Computed values

At the r2SCAN level, LiZnGaGeP2S2 (P-4, tetragonal) shows a MFP below which phonons contribute 50% of κ_lat at 300 K (r²SCAN, BTE) of 170.6 nm, an isotropic average of the lattice thermal conductivity tensor at 300 K without isotopic disorder (phonon Boltzmann equation, r2SCAN meta-GGA) of 17.03 W/(m K) and a 4ph scattering rate Γ_4ph normalised by the total rate for heat-carrying modes at 300 K (BTE with r2SCAN force constants) of 9.1 %. At the r2SCAN level, GdLuO3 (Ibca) shows a MFP below which phonons contribute 50% of κ_lat at 300 K (r²SCAN, BTE) of 128.4 nm and a 4ph scattering rate Γ_4ph normalised by the total rate for heat-carrying modes at 300 K (BTE with r2SCAN force constants) of 2.7 %. At the r2SCAN level, Ba4In6O13 (Iba2, orthorhombic) shows a MFP below which phonons contribute 50% of κ_lat at 300 K (r²SCAN, BTE) of 20.5 nm and a 4ph scattering rate Γ_4ph normalised by the total rate for heat-carrying modes at 300 K (BTE with r2SCAN force constants) of 12.1 %. At the r2SCAN level, BaSnGeSbAs (Pm, monoclinic) shows a MFP below which phonons contribute 50% of κ_lat at 300 K (r²SCAN, BTE) of 31.1 nm and a 4ph scattering rate Γ_4ph normalised by the total rate for heat-carrying modes at 300 K (BTE with r2SCAN force constants) of 11.2 %. At the r2SCAN+rVV10 level, CrVO2(OH)2 (Pmn21) shows a MFP below which phonons contribute 50% of κ_lat at 300 K (r²SCAN, BTE) of 27.2 nm and a 4ph scattering rate Γ_4ph normalised by the total rate for heat-carrying modes at 300 K (BTE with r2SCAN force constants) of 4.6 %. At the r2SCAN level, Sc2IrO6 (P42/mnm, tetragonal) shows a MFP below which phonons contribute 50% of κ_lat at 300 K (r²SCAN, BTE) of 65.3 nm and a 4ph scattering rate Γ_4ph normalised by the total rate for heat-carrying modes at 300 K (BTE with r2SCAN force constants) of 4.3 %. According to r2SCAN, CeHf7O16 (P-1, triclinic) has a MFP below which phonons contribute 50% of κ_lat at 300 K (r²SCAN, BTE) of 30.4 nm and a 4ph scattering rate Γ_4ph normalised by the total rate for heat-carrying modes at 300 K (BTE with r2SCAN force constants) of 6.5 %. At the r2SCAN level, double perovskite Eu2HoTaO6 shows a MFP below which phonons contribute 50% of κ_lat at 300 K (r²SCAN, BTE) of 41.0 nm and a 4ph scattering rate Γ_4ph normalised by the total rate for heat-carrying modes at 300 K (BTE with r2SCAN force constants) of 7.0 %.